Simulation summary

## NaCl-type CdSe, at 1 GPa
DFT-HSE06 results
remark: doubtful
calculated direct band gap: 1.898 eV
experiment: CdSe (P63mc) at ambient pressure: band gap 1.7 eV (300 K)

## Ni3Bi (Fmmm)
PBEsol+DMFT results
maximum long-time d-shell magnetic moment in the paramagnetic phase: 0.118 μ_B
largest instantaneous d-shell moment m_inst: 0.963 μ_B
m*/m_band: 1.560

## Ta2RuCu (Cmmm)
r2SCAN+D3(BJ) results
D(E) averaged from about 0.2 eV below to about 0.2 eV above EF: 0.633 states/eV per atom
mean Fermi speed: 5.103 10⁵ m/s

## Na2SrMgBi2 (P-4m2)
AM05 results
heat of formation: -0.42 eV atom⁻¹

## In2Ga3P3S3 (Pmm2)
MACE-MPA-0 (machine-learned potential) results
cell volume per atom: 23.9 A^3/atom

## Ru4CoAl5 (P4/mmm)
DFT-PBEsol results
cell volume per atom: 12.8 A^3/atom

## LiRhSe2 (R-3m)
DFT-r2SCAN results
unit-cell parameter a: 3.727 Å
c-axis lattice parameter: 18.27 Å
crystallographic density Dx: 6.068 g/cc
average nearest-neighbor distance ⟨dNN⟩: 2.579 Å

## KN3 (R-3m)
DFT-r2SCAN results
unit-cell parameter a: 4.172 Å
c-axis lattice parameter: 16.23 Å
crystallographic density Dx: 1.652 g/cc
average nearest-neighbor distance ⟨dNN⟩: 1.595 Å
minimum first-shell distance around K: 2.853 Å
maximum first-shell K–neighbour separation r_max: 2.853 Å
experiment: KN3 (I4/mcm): density 2.04 g/cm³ (293 K)

## TiN (P-6m2)
DFT-HSE06 results
heat of formation: -1.53 eV atom⁻¹
experiment: TiN (cubic, Fm-3m): formation enthalpy -338 kJ/mol (298 K)

## PbSnTe2 (R3m), +2.4% uniaxial strain along [1-100]
DFT-r2SCAN results
strain energy per atom: 2.263 meV/atom
uniaxial stress (+ tensile, − compressive): 0.858 GPa

## Rb2AuCuTe2 (P-6m2), on the lattice of K2AuCuTe2
DFT-HSE06 results
calculated band gap: 0.46 eV

## Zn4SSe2Te (R3m)
Stillinger-Weber (force field) results
cell volume per atom: 23.7 A^3/atom

## TiTe2 (P63/mmc)
rVV10 results
frequency of the lowest Γ-point optical mode (negative values denote imaginary frequencies): 24.51 1/cm

## Nb2Ge3 (I4/mmm), on the lattice of W2Ge3
DFT-PBEsol results
c-axis resistivity scaling figure of merit (ρ0λ): 11.30 10⁻¹⁶ Ω m²

## Nb2Te (P4/nmm)
r2SCAN+D3(BJ) results
cell volume per atom: 21.3 A^3/atom

## Ca6GeO8 (Fm-3m), on the lattice of Sr6GeO8
DFT-PBEsol results
calculated direct band gap: 2.223 eV